{"compound": "monoclinic HfO2", "space_group": "P21/c", "system": "Nb on Hf's site, charge 0, spin 1/2, about C1 symmetry, nucleus: O with 1 Nb at 2.00 Å and 2 Hf at 2.07 to 2.13 Å, 2.0 Å from the atom with the most spin", "method": "HSE06", "remark": "the sign means little, as η is near 1", "quadrupole coupling eQVzz/h of ¹⁷O [MHz]": 1.44, "field-gradient asymmetry η": 0.98}
{"compound": "α-alumina", "space_group": "No. 167", "system": "complex formed by a hafnium substitutional on aluminum and an yttrium substitutional on aluminum, charge 0, spin 1/2, about C3 symmetry, nucleus: O with 3 Al at 1.84 to 1.98 Å and 1 Hf at 2.04 Å, 2.04 Å from the atom with the most spin, mean of 3 alike", "method": "DD-PBE0 on HSE06 geometries", "remark": "the sign means little, as η is near 1", "quadrupole coupling eQVzz/h of ¹⁷O [MHz]": 2.53}